First-principles data

the reaction AlClI* → AlCl* + I* on Al-terminated D023-ZrAl3(110) was studied in harmonic transition-state theory on optB88-vdW//rev-vdW-DF2 (remark: the same calculation in rev-vdW-DF2 missed its lab check on barriers), where its log₁₀ of the forward rate constant k<sub>f</sub> (s⁻¹) at 200 °C equals 11.2, its log₁₀ of the forward rate constant k<sub>f</sub> (s⁻¹) at 300 °C equals 11.4, its log₁₀ of the forward rate constant k<sub>f</sub> (s⁻¹) at 400 °C equals 11.6 and its lg(k<sub>rev</sub>/s⁻¹) at 300 °C, site-normalised, unit coverages equals 11.5. CH<sub>3</sub>CH(CH<sub>3</sub>)NC(CH<sub>3</sub>)N* → CH<sub>3</sub>CH(CH<sub>3</sub>)NCCH<sub>3</sub>* + N* on Al/Cu-terminated θ-CuAl<sub>2</sub>(101) was studied in harmonic transition-state theory on rev-vdW-DF2 (remark: this method missed its lab check on barriers; the surface itself rearranges), where its log₁₀ of the forward rate constant k<sub>f</sub> (s⁻¹) at 200 °C equals 1.2, its log₁₀ of the forward rate constant k<sub>f</sub> (s⁻¹) at 300 °C equals 3.1 and its log₁₀ of the forward rate constant k<sub>f</sub> (s⁻¹) at 400 °C equals 4.4. the reaction NiCp(NO)* → Ni(Cp)* + NO* on Al/Ni-terminated NiAl(110) precovered with 6.4 CH3 per nm² (supercell area of 0.94 nm²) was studied in harmonic transition-state theory on RPBE//rev-vdW-DF2 (remark: the saddle has no imaginary mode on a rigid slab; may be too fast, as any rise to the separated fragments isn't counted; the reactant is unbound in this method, so this means little), where its log₁₀ of the forward rate constant k<sub>f</sub> (s⁻¹) at 200 °C equals 3.9, its log₁₀ of the forward rate constant k<sub>f</sub> (s⁻¹) at 300 °C equals 5.5 and its log₁₀ of the forward rate constant k<sub>f</sub> (s⁻¹) at 400 °C equals 6.6. dissociation of adsorbed Si<sub>2</sub>H<sub>6</sub> into SiH<sub>3</sub>SiH<sub>2</sub>* and H* on the Ru/Si-terminated (110) surface of CsCl-type RuSi at an O precoverage of 13.4 nm⁻² (supercell area of 0.97 nm²) was studied in harmonic transition-state theory on rev-vdW-DF2 (remark: this method missed its lab check on clean surfaces' barriers; the surface itself rearranges; it may split as it lands; the layer has a lower arrangement that the search missed; the saddle has no imaginary mode on a rigid slab; may include a further rebuilding of the surface; DFT didn't follow the whole path), where its log₁₀ of the forward rate constant k<sub>f</sub> (s⁻¹) at 200 °C equals 7.8, its log₁₀ of the forward rate constant k<sub>f</sub> (s⁻¹) at 300 °C equals 8.3 and its log₁₀ of the forward rate constant k<sub>f</sub> (s⁻¹) at 400 °C equals 8.7. Within harmonic transition-state theory on rev-vdW-DF2, the dissociation of adsorbed CH<sub>3</sub>CH<sub>2</sub>OH into adsorbed CH<sub>3</sub>CHOH and H on Ir(111) with 1.9 preadsorbed Cp ligands per nm² (supercell area of 1.61 nm²) (remark: this method missed its lab check on clean surfaces' barriers; the layer has a lower arrangement that the search missed) is found to have a log₁₀ of the forward rate constant k<sub>f</sub> (s⁻¹) at 200 °C of 6.8, a log₁₀ of the forward rate constant k<sub>f</sub> (s⁻¹) at 300 °C of 7.8, a log₁₀ of the forward rate constant k<sub>f</sub> (s⁻¹) at 400 °C of 8.6 and a lg(k<sub>rev</sub>/s⁻¹) at 300 °C, site-normalised, unit coverages of 5.8. Within harmonic transition-state theory on optB88-vdW//rev-vdW-DF2, the conversion of adsorbed Rh(acac)(CO)<sub>2</sub> into Rh(CH<sub>3</sub>C(O)CHC(CH<sub>2</sub>)O)(CO)<sub>2</sub>* and H* on Rh(211) pre-covered with 11.2 B atoms nm⁻² (1.78 nm² cell, acac: acetylacetonate) (remark: the same calculation in rev-vdW-DF2 missed its lab check on clean surfaces' barriers; the surface itself rearranges; may be too fast, as any rise to the separated fragments isn't counted) is found to have a log₁₀ of the forward rate constant k<sub>f</sub> (s⁻¹) at 200 °C of 6.7, a log₁₀ of the forward rate constant k<sub>f</sub> (s⁻¹) at 300 °C of 7.7 and a log₁₀ of the forward rate constant k<sub>f</sub> (s⁻¹) at 400 °C of 8.4. AlCl3(ads) → AlCl2(ads) + Cl(ads) on Al3Ta(110) (Al termination, I precoverage 5.7 nm⁻²) (1.4 nm² surface supercell) was studied in harmonic transition-state theory on r²SCAN+rVV10//rev-vdW-DF2 (remark: the same calculation in rev-vdW-DF2 missed its lab check on clean surfaces' barriers; may be too fast, as any rise to the separated fragments isn't counted), where its log₁₀ of the forward rate constant k<sub>f</sub> (s⁻¹) at 200 °C equals 5.9, its log₁₀ of the forward rate constant k<sub>f</sub> (s⁻¹) at 300 °C equals 7.0 and its log₁₀ of the forward rate constant k<sub>f</sub> (s⁻¹) at 400 °C equals 7.8. Within harmonic transition-state theory on r²SCAN+rVV10//rev-vdW-DF2, the reaction CCCC(C)O* → CCCCC* + O* on Al/Cu-terminated η2-CuAl(001) (axes b < c < a) (remark: the same calculation in rev-vdW-DF2 missed its lab check on barriers; the surface itself rearranges) is found to have a log₁₀ of the forward rate constant k<sub>f</sub> (s⁻¹) at 200 °C of 1.2, a log₁₀ of the forward rate constant k<sub>f</sub> (s⁻¹) at 300 °C of 3.4, a log₁₀ of the forward rate constant k<sub>f</sub> (s⁻¹) at 400 °C of 4.9 and a lg(k<sub>rev</sub>/s⁻¹) at 300 °C, site-normalised, unit coverages of -2.0. Within harmonic transition-state theory on RPBE//rev-vdW-DF2, the dissociation of adsorbed CH<sub>3</sub>CH into adsorbed CH<sub>3</sub>C and H on Ni/Si-terminated NiSi(010) (b < a < c setting) is found to have a log₁₀ of the forward rate constant k<sub>f</sub> (s⁻¹) at 200 °C of 4.8, a log₁₀ of the forward rate constant k<sub>f</sub> (s⁻¹) at 300 °C of 6.3, a log₁₀ of the forward rate constant k<sub>f</sub> (s⁻¹) at 400 °C of 7.3 and a lg(k<sub>rev</sub>/s⁻¹) at 300 °C, site-normalised, unit coverages of 7.9. CH<sub>3</sub>OH* → CH<sub>3</sub>* + OH* on Mo(110) precovered with 10.7 O atoms/nm² (supercell area of 1.12 nm²) was studied in harmonic transition-state theory on r²SCAN+rVV10//rev-vdW-DF2 (remark: the same calculation in rev-vdW-DF2 missed its lab check on clean surfaces' barriers; the layer has a lower arrangement that the search missed), where its log₁₀ of the forward rate constant k<sub>f</sub> (s⁻¹) at 200 °C equals 0.5, its log₁₀ of the forward rate constant k<sub>f</sub> (s⁻¹) at 300 °C equals 2.8, its log₁₀ of the forward rate constant k<sub>f</sub> (s⁻¹) at 400 °C equals 4.5, its lg(k<sub>rev</sub>/s⁻¹) at 300 °C, site-normalised, unit coverages equals -10.6 and its log10 of the reactive uptake coefficient at 300 °C, excluding site blocking by the layer equals -3.7. Within harmonic transition-state theory on optB88-vdW//rev-vdW-DF2, the reaction Co(acac)3* → Co(CH3C(O)CHC(CH2)O)(acac)2* + H* on Si-terminated CoSi2(111) precovered with 6.1 H per nm² (1.49 nm² cell, acac: acetylacetonate) (remark: the same calculation in rev-vdW-DF2 missed its lab check on clean surfaces' barriers; may be too fast, as any rise to the separated fragments isn't counted) is found to have a log₁₀ of the forward rate constant k<sub>f</sub> (s⁻¹) at 200 °C of 7.4, a log₁₀ of the forward rate constant k<sub>f</sub> (s⁻¹) at 300 °C of 8.8 and a log₁₀ of the forward rate constant k<sub>f</sub> (s⁻¹) at 400 °C of 9.7. Within harmonic transition-state theory on optB88-vdW//rev-vdW-DF2, the formation of Al(Cp)* and N(CH<sub>3</sub>)<sub>2</sub>* from Al(N(CH<sub>3</sub>)<sub>2</sub>)(Cp)* over the mixed Al/Ru-terminated (110) facet of RuAl (remark: the same calculation in rev-vdW-DF2 missed its lab check on barriers; an adsorbate's ring lies on the surface, and has nearly left its metal; the saddle has no imaginary mode on a rigid slab; a much lower path may exist) is found to have a log₁₀ of the forward rate constant k<sub>f</sub> (s⁻¹) at 200 °C of 2.1, a log₁₀ of the forward rate constant k<sub>f</sub> (s⁻¹) at 300 °C of 4.1, a log₁₀ of the forward rate constant k<sub>f</sub> (s⁻¹) at 400 °C of 5.4 and a lg(k<sub>rev</sub>/s⁻¹) at 300 °C, site-normalised, unit coverages of 9.0.